Compound	Case	Functional	Remark	Result
OH-terminated amorphous SiO$_2$ (4.1 OH nm⁻²)	reaction Mo(CO)6 → Mo(CO)5* + CO at a full inhibitor layer of butanoic acid (bound by nPrCOOH + OH* → C4H7O2* + H2O; 3.4 per nm²), less one molecule per cell,, 1.45 nm² cell, gas at 10 Pa	transition-state theory on rev-vdW-DF2//r2SCAN+rVV10	not checked against measurements; one patch of a glass that a learned potential made; the slab has a lower form; with estimated vibrations	lg(r$_{net}$ / s⁻¹) per site, competing pathways excluded, T = 150 °C -9.3; lg(r$_{net}$ / s⁻¹) per site, competing pathways excluded, T = 250 °C -7.6; lg(r$_{net}$ / s⁻¹) per site, competing pathways excluded, T = 350 °C -6.4
OH-terminated amorphous HfO$_2$ (6.7 OH nm⁻²)	reaction O-H* + Hf(NMe2)4 → O-Hf(NMe2)3* + HNMe2 (Hf(NMe2)4 = tetrakis(dimethylamido)hafnium) at a full inhibitor layer of aniline (bound by aniline + OH* → C6H6N* + H2O; 4.2 per nm²), 1.19 nm² cell, gas at 10 Pa	transition-state theory on r2SCAN+rVV10	not checked against measurements; a surface atom is drawn up, over an unknown barrier; an unconfirmed saddle; one patch of a glass that a learned potential made; with estimated vibrations	lg(r$_{net}$ / s⁻¹) per site, competing pathways excluded, T = 150 °C -26.1; lg(r$_{net}$ / s⁻¹) per site, competing pathways excluded, T = 250 °C -22.2; lg(r$_{net}$ / s⁻¹) per site, competing pathways excluded, T = 350 °C -19.4
OH-terminated amorphous Al$_2$O$_3$ (7.2 OH nm⁻²)	reaction O-H* + Si2H6 → O-SiH3* + SiH4, 1.11 nm² cell, gas at 10 Pa	transition-state theory on HSE06-D3(BJ)//r2SCAN+rVV10	r2SCAN+rVV10 missed its lab check on sticking probabilities; includes a surface proton's move; one patch of a glass that a learned potential made; other bonds change too; the slab has a lower form	lg(r$_{net}$ / s⁻¹) per site, competing pathways excluded, T = 150 °C -2.4; lg(r$_{net}$ / s⁻¹) per site, competing pathways excluded, T = 250 °C -1.9; lg(r$_{net}$ / s⁻¹) per site, competing pathways excluded, T = 350 °C -1.6; lg(r$_{net}$ / s⁻¹) per site, competing pathways excluded, T = 450 °C -1.4
clean (111) facet of Cu	reaction Hf(OtBu)4 → C16H35HfO4* + H* (by C-H scission; Hf(OtBu)4 = tetrakis(tert-butoxo)hafnium) at a full inhibitor layer of ethanol (bound by EtOH → C2H5O* + ½ H2; 4.7 per nm²), 1.48 nm² cell, gas at 10 Pa	transition-state theory on optB88-vdW//r2SCAN+rVV10	not checked against measurements; an unconfirmed saddle; assumes that the H is carried off; the inhibitors move aside, over an unknown barrier; with estimated vibrations	lg(r$_{net}$ / s⁻¹) per site, competing pathways excluded, T = 150 °C -12.0; lg(r$_{net}$ / s⁻¹) per site, competing pathways excluded, T = 250 °C -10.7; lg(r$_{net}$ / s⁻¹) per site, competing pathways excluded, T = 350 °C -9.9